With PBEsol ΔSCF on HSE06 geometries, we obtain for a Hf atom (bonded to 6 O at 2.01 to 2.11 Å; 6.9 Å into the amorphous HfO2 from the interface) in a stack of HfO₂-on-silicon system with (001) substrate orientation (remark: atoms' shifts narrowly missed their lab check; one small model of the interface; the frozen core made Hf's shifts 21% too large in test molecules) a Hf 4f core-level shift with respect to the mean binding energy in the a-HfO₂ interior of -0.41 eV, a Hf 4f BE shift due to initial-state effects, relative to the average BE inside the a-HfO₂ layer of -0.48 eV and a Hf 4f final-state shift vs. the mean BE inside the a-HfO₂ layer of 0.07 eV.